[r2SCAN+SOC] GaAu2BaGe (space group No. 119), biaxial ε∥ = -0.75%, (110) plane: atomic volume = 22.9 Å^3/atom
[EAM (force field)] NiAuCo (space group No. 107): atomic volume = 13.0 Å^3/atom
[r2SCAN] rock-salt HfC (space group No. 225), [110] axis strained by +1.5%, remaining dimensions unchanged: density of states within about 0.2 eV of the Fermi energy = 0.122 states/eV per atom, direction-averaged Drude plasma frequency = 3.701 eV, mean ρ0 × λ over crystal directions = 27.54 10⁻¹⁶ Ω m², strain energy per atom = 4.240 meV/atom, uniaxial stress σ (positive in tension) = 7.223 GPa
[HSE06] MnCu2SiSe4 (space group No. 121), fixed Cu2CdSiSe4 cell: computed bandgap = 1.73 eV
[r2SCAN] ZnCdTe2 (space group P-4m2), 3 + 3 superlattice: density = 5.654 g/cm³, avg. NN distance rNN = 2.732 Å, unit cell dimension a = 4.464 Å, lattice constant c = 19.15 Å, average distance between Cd and its 4 nearest neighbours = 2.818 Å, average distance between Zn and its 4 nearest neighbours = 2.673 Å
[MACE-MPA-0 (machine-learned potential)] ZnCrF6 (space group R-3), -1.2% uniaxial strain along [0001]: lowest optical phonon frequency at Γ (imaginary shown as negative) = 94.28 cm-1
[r2SCAN] Zn2CaH3O3F3 (space group No. 8): frequency of the highest optical mode at Γ in the computed cell = 3553 cm-1, E_mix (ref. CaHOF and ZnHOF, both R3m) = 4.611 meV/atom
[PET-MAD-S 1.6 (machine-learned potential)] ZnMg3SeTe2S (space group Pm): atomic volume = 27.6 Å^3/atom
[PET-OMat-S (machine-learned potential)] cubic antiperovskite Ca3GeO (space group Pm-3m), +1.5% uniaxial strain along [001]: lowest optical phonon frequency at Γ (imaginary shown as negative) = 96.74 cm-1
[PET-MAD-S 1.6 (machine-learned potential)] Ba4SbTe2Cl (space group No. 139) (remark: without LO-TO splitting): maximum zone-center phonon frequency (no LO-TO splitting) = 120 cm-1
[r2SCAN+rVV10] CdCN2 (space group R-3m), +1.5% uniaxial strain along [11-20], other dimensions held: strain energy per atom = 1.116 meV/atom, uniaxial stress σ (positive in tension) = 1.806 GPa
[PET-OMat-S (machine-learned potential)] BaSe2S (space group No. 113): arithmetic mean of the Voigt and Reuss shear moduli = 13.96 GPa, isotropic Young's modulus in the Voigt–Reuss–Hill (VRH) scheme = 36.22 GPa, single-crystal elastic constant C11 = 42.91 GPa, single-crystal elastic constant C12 = 32.06 GPa, single-crystal elastic constant C13 = 17.42 GPa, single-crystal elastic constant C33 = 49.53 GPa
[r2SCAN+D3(BJ)] Ca2Mg2SiGe5 (space group Pm): atomic volume = 23.5 Å^3/atom
[PET-OMAD-S (machine-learned potential)] RuRhP (space group F-43m): ΔHf = -0.59 eV atom⁻¹
[PBEsol] AlVO4 (space group F-43m), +2% biaxial strain in the (001) plane (remark: without LO-TO splitting): maximum zone-center phonon frequency (no LO-TO splitting) = 1002 cm-1
[PBEsol+DMFT] ScFe2CrN (space group No. 123): largest screened d-shell local moment in the paramagnetic phase = 1.320 μB, highest instantaneous on-site magnetic moment of the d electrons = 2.308 μB